- N2H4/α-quartz SiO2(0001), geminal silanol density 9.7 nm⁻², adsorbed as the whole molecule, 0.70 per square nanometre: ωB97M-V//r2SCAN+rVV10 (remark: the same calculation in r2SCAN+rVV10 missed its lab check) E_ads (negative for stable adsorption) -0.62 eV
- tricarbonyl(2,3-dimethylbutadiene)ruthenium adsorbed on Si(100)-(2×1), with one H on each dimer atom, adsorbed as the whole molecule, 0.85 per square nanometre: ωB97M-V//r2SCAN+rVV10 (remark: not checked against measurements) E_ads (negative for stable adsorption) -0.68 eV